DFT results

Compound; Space group; Method; Remark; Mn-site bond length averaged over the 6 nearest neighbours [angstrom]
Mn1 P1 S4; C2/m; rVV10; -; 2.490
Mn1 Mo1 S3; P21/m; DFT-PBEsol; not the ground state; 2.305
MnTi2S2Se2; C2/m; DFT-PBEsol; -; 2.452
As5 Mn3 Ni1 Sb3; Pm; DFT-PBE; not the ground state; 2.481
Cd1 Mn1 S2 Sb2; Pm; DFT (LDA); -; 2.434